Calculated properties

Within G0W0@r2SCAN + r2SCAN relaxation energies, interstitial Ag in HfZrO4 [P21] (an ordered alloy) (remark: a lower state may be missing; less sure for a partly filled d or f shell; the carriers may be the host's own; the host's gap may be too narrow; the guest may have taken a host atom's site; not converged with the cell's size; not checked against measurements) is found to have an ε(+/-) − E_v of 4.40 eV.